Simulation summary

Q: What does r2SCAN give for AlAs (space group Pa-3, no. 205)?
A: The VRH shear modulus G is 49.91 GPa, the Young's modulus (Voigt–Reuss–Hill average) is 122.2 GPa, the c11 is 137.5 GPa, the c12 is 41.83 GPa and the c44 is 51.35 GPa.
Experimentally, AlAs (F-43m) has a shear modulus of 44 GPa and a Young's modulus of 116 GPa.

Task: estimate the PBE result for Ge3C (space group P-4m2, no. 115).
Answer: VRH shear modulus G 59.91 GPa, Young's modulus (Voigt–Reuss–Hill average) 147.6 GPa, c11 157.4 GPa, c12 58.84 GPa, c13 56.97 GPa and c33 166.6 GPa

Q: What does PET-OMat-S (machine-learned potential) give for Li3Sb (space group Fm-3m)?
A: The VRH shear modulus G is 23.44 GPa, the Young's modulus (Voigt–Reuss–Hill average) is 56.38 GPa, the c11 is 43.03 GPa, the c12 is 25.92 GPa and the c44 is 44.72 GPa.

Q: What does PBEsol give for antifluorite Mg2C?
A: The VRH shear modulus G is 83.05 GPa, the Young's modulus (Voigt–Reuss–Hill average) is 192.9 GPa, the c11 is 284.6 GPa, the c12 is 0.18 GPa and the c44 is 57.02 GPa.